Hf5S2Se6Te2 (space group P3m1), +1.2% biaxial strain in the (0001) plane
functional: r2SCAN+D3(BJ)
strain normal to the (0001) plane: -0.573 %

C$_{10}$H$_2$CuF$_{12}$O$_4$ (space group P-1), under 1 GPa
functional: optB86b-vdW+U+SOC
net moment: 0.03 μB/atom

AgPt$_5$ (space group P-62m)
functional: DFT-r2SCAN
volume: 15.6 Å³/atom

Ba2CuAsBi (space group Cmc21)
functional: MACE-MPA-0 (machine-learned potential)
shear modulus (Hill average): 16.03 GPa
Young's modulus (Hill average): 40.90 GPa
Poisson's ratio (Hill average): 0.276
longitudinal speed of sound in a polycrystal: 2.948 km/s
transverse speed of sound in a polycrystal: 1.640 km/s
elastic Debye temperature: 166.8 K

Cs3H2F (space group Cmcm)
functional: DFT-PBEsol
volume: 28.8 Å³/atom

FeHfSb (space group P6$_3$mc)
functional: DFT (LDA)
net moment: 0.29 μB/atom

In$_6$PAs$_5$ (space group C222), +3% isotropic strain within the (100) plane
functional: DFT-HSE06
theoretical smallest direct gap: 0.162 eV

GaZnGd (space group P6$_3$/mmc)
functional: PBEsol+SOC
density of states within about 0.2 eV of the Fermi level: 0.511 states/eV per atom
largest spin moment on one atom: 6.824 μB
largest orbital moment on one atom, in size: 0.043 μB

Au (space group Fm-3m), +2.4% uniaxial strain along [110], other dimensions held
functional: DFT-HSE06
density of states within about 0.2 eV of the Fermi level: 0.233 states/eV per atom
mean Fermi velocity: 16.51 10⁵ m/s

LuAgMo2O8 (space group P-3m1), at 10 GPa
functional: DFT-PBEsol
volume: 14.2 Å³/atom

Cr$_3$Ti$_4$C$_2$N$_5$ (space group R3m)
functional: rMS-RPBEl
remark: doubtful: it includes the strain energy of another functional's geometry
energy of formation: -0.91 eV/atom

C$_{16}$H$_{11}$BrO (space group P1)
functional: HSE06+D3(BJ)
theoretical band gap: 3.04 eV

ordered Sn$_{0.25}$Si$_{0.75}$BiS (space group P1)
functional: PET-OMat-S+D3(BJ) (machine-learned potential)
lowest optical phonon at the zone centre (negative if imaginary): 33.38 cm⁻¹

AuPTe (space group Cm)
functional: DFT-HSE06
density of states within about 0.2 eV of the Fermi level: 0.212 states/eV per atom
mean Fermi velocity: 7.756 10⁵ m/s

CuNiCoZr (space group Pmmm)
functional: DFT-r2SCAN
transverse speed of sound in a polycrystal: 3.080 km/s
elastic Debye temperature: 435.0 K

RhIr$_3$CaSr (space group R-3m), R-3m-ordered, unlike-pair fraction 75%
functional: DFT-r2SCAN
energy of formation: -0.41 eV/atom

C$_4$Br$_4$S$_3$ (space group P-1), +0.75% isotropic strain within the (010) plane
functional: DFT (LDA)
mean electron mass: 1.73 m_e

Nb$_2$Mg$_4$O$_9$ (space group P6$_3$/m)
functional: LC-ωPBE
theoretical band gap: 11.26 eV

YCa$_3$ (space group Cmmm), under 6 GPa
functional: PET-MAD-S 1.6 (machine-learned potential)
volume: 31.9 Å³/atom

GaTa$_2$Se$_2$ (space group R-3m), -0.75% isotropic strain within the (0001) plane
functional: rev-vdW-DF2
volume: 19.4 Å³/atom

Ti2NbCo6Ni3 (space group R3m), +1% biaxial strain in the (11-20) plane
functional: DFT-r2SCAN
volume: 11.6 Å³/atom

Mo$_2$Na$_2$O$_7$ (space group P-1)
functional: PBE0-1/3
remark: without LO-TO splitting
top optical phonon: 1043 cm-1

PbSnCuSe3 (space group P21/m)
functional: DFT-HSE06
density of states within about 0.4 eV of the Fermi level: 0.293 states/eV per atom

Ni$_4$PtRh$_5$ (space group P3m1), -3.6% [0001] uniaxial strain
functional: DFT-r2SCAN
net moment: 0.56 μB/atom

ordered Mg$_{0.5}$Cd$_{0.5}$S (space group P3m1)
functional: MS1
hole mass (harmonic mean over directions): 0.582 m_e

TaHfSe$_3$Te (space group Pm)
functional: MS-B86bl
density of states within about 0.4 eV of the Fermi level: 0.425 states/eV per atom

CuAu$_2$Sb (space group P4/mmm), same cell size and shape as Au$_2$CuBi
functional: WC
remark: doubtful
density of states within about 0.2 eV of the Fermi level: 0.283 states/eV per atom

Cu$_3$Ni$_{12}$Co (space group P4/mmm)
functional: EAM (force field)
shear modulus (Hill average): 81.45 GPa
Young's modulus (Hill average): 210.8 GPa
elastic constant C11: 233.3 GPa
elastic constant C12: 139.9 GPa
elastic constant C13: 140.0 GPa
elastic constant C33: 232.6 GPa

Ru$_4$Co$_5$ (space group I4/mmm)
functional: DFT-r2SCAN
net moment: 1.35 μB/atom

NbHfTe$_4$ (space group P-3m1)
functional: rVV10
volume: 29.5 Å³/atom

Ni$_4$Pt$_4$RuFe (space group P4mm)
functional: DFT-r2SCAN
density: 14.93 g/cm³
mean distance to the nearest neighbour: 2.584 Å
lattice constant a: 2.706 Å
lattice constant c: 17.80 Å
mean distance from the Ru site to its 12 nearest neighbours: 2.711 Å

ordered Hf$_{0.5}$Zr$_{0.5}$SnSe$_4$ (space group P3m1)
functional: rev-vdW-DF2
mean electron mass: 0.41 m_e